SnSiGe5C (space group Cm) by HISS → volume 20.1 Å³ per atom
Ta2WNbP4 (space group P-6m2) by vdW-DF2 → density of states within about 0.2 eV of the Fermi level 0.349 states/eV per atom
TiPd2 (space group I4/mmm), +2% uniaxial strain along [100] by vdW-DF2 → density of states within about 0.2 eV of the Fermi level 0.677 states/eV per atom, mean Fermi velocity 3.021 10⁵ m/s, uniaxial stress, positive in tension -0.779 GPa
orthorhombic ordered Ga<sub>0.5</sub>Al<sub>0.5</sub>As (space group Pmm2) by r2SCAN meta-GGA → calculated smallest direct gap 1.631 eV
TiIrRhAl (space group I-4m2) by vdW-DF3-opt2 → formation energy -1.00 eV per atom
tetragonal Ag<sub>2</sub>CdSiTe<sub>4</sub> (space group I-42m) by DFT (PBEsol) (remark: doubtful: the gap is so narrow that the bands may be inverted) → mean electron effective mass 0.04 electron masses
monoclinic HfIr<sub>2</sub>Ta (space group Pm) by r2SCAN meta-GGA → volume 17.1 Å³ per atom
L12 InNi<sub>3</sub>, uniaxial [001] strain of -2.4% by HSE06 hybrid DFT → volume 12.9 Å³ per atom
tetragonal AuCu<sub>2</sub>Rh (space group P4/mmm) by PET-OMAD-S (machine-learned potential) (remark: doubtful: it relaxed to a cell whose proportions differ from the given one's by over 8%) → volume 13.3 Å³ per atom
Hf2CrIn (space group P4/mmm), +0.8% uniaxial strain along [100] by DFT (PBEsol) → calculated band gap 0.00 eV
Cd2SiO4 (space group P-3m1) by LAK → calculated band gap 1.98 eV
tetragonal AlAs<sub>2</sub>B (space group P-4m2) by PET-MAD-S 1.6 (machine-learned potential) (remark: without LO-TO splitting) → highest zone-center phonon frequency 644 cm⁻¹
orthorhombic Cu<sub>2</sub>GePt<sub>3</sub> (space group Cmmm) by DFT (PBEsol) (remark: without LO-TO splitting) → highest zone-center phonon frequency 219 cm⁻¹
tetragonal AgBi<sub>2</sub>La (space group P4/nmm) by HSE06 hybrid DFT → lowest optical phonon at the zone centre (negative if imaginary) 42.09 cm⁻¹
monoclinic C<sub>3</sub>Ge<sub>2</sub>Si<sub>4</sub>Sn (space group Cm) by DFT-LDA → density of states within about 0.2 eV of the Fermi level 0.105 states/eV per atom
monoclinic Br<sub>3</sub>ClLi<sub>2</sub>Zn (space group Cm) by DFT (PBEsol) → formation energy -1.42 eV per atom